Computed values

SrAg5Zn2 [Immm] by DFT-r2SCAN -> average Sr Bader charge 1.41 e, average Ag Bader charge -0.29 e, average Zn Bader charge 0.03 e